## CuPN2 (space group I-42d)
DSH results
theoretical widest gap near the Fermi level: 4.141 eV
theoretical gap between filled and empty levels: 4.141 eV